With HSE06, we obtain for Ca4N2ClI (R-3m, rhombohedral) (+2.4% (11-20) biaxial strain, out-of-plane dimension fixed) a calculated lowest direct bandgap of 3.204 eV, a strain-induced change in total energy of 9.756 meV/atom and a half-trace of the in-plane stress tensor (compression negative) of 2.937 GPa. Calculations on RbKCdS2 (I-4m2) with r²SCAN yield a calculated lowest direct bandgap of 1.489 eV.